Benchmark for celsian (BaAl2Si2O8)

Young's modulus. Calculations give 92 GPa with PBEsol and 101 GPa with r²SCAN. Measurements give 100 GPa (celsian, ceramic, 298 K, flexural modulus, flexure).

Static dielectric constant. Calculations give 7.4 with HSE06 and 7.25 with r²SCAN. Measurements give 6.5 (celsian, ceramic).

Density. Calculations give 3.36 g/cm³ with HSE06, 3.37 g/cm³ with r²SCAN and 3.38 g/cm³ with PBEsol. In the lab it is 3.37 g/cm³ (barium feldspar), 3.4 g/cm³ (celsian, specific gravity) and 3.25 g/cm³ (celsian, typical value for natural mineral).

Poisson's ratio. Calculations give 0.31 with r²SCAN. Experiment gives 0.32 (celsian, 298 K).

Lattice thermal conductivity at 300 K. Calculations give 2 W/(m K) with r²SCAN. Experiment gives 3.25 W/(m K) (thermal conductivity, celsian, 298 K) and 1.42 W/(m K) (thermal conductivity, celsian, bulk average, natural mineral, from water-saturated powder, needle probe).